DFT results

beta-Si3N4 (P63/m), Al on Si's site next to interstitial H, charge -1, spin 1/2, about Cs symmetry, nucleus: N with 3 Si at 1.73 to 1.75 Å, 2.46 Å from the atom with the most spin by HSE06 (remark: this charge is never the stable one) -> ¹⁴N isotropic hyperfine coupling constant 4.55 MHz, dipolar hyperfine coupling T of ¹⁴N (A∥ = A_iso + 2T) 2.54 MHz, quadrupolar coupling constant C_Q for nitrogen-14 -2.33 MHz, electric field gradient asymmetry parameter 0.15, Voronoi spin population of the atom 0.040 electrons, s contribution to the site's PAW-sphere spin magnetisation 0.002 electrons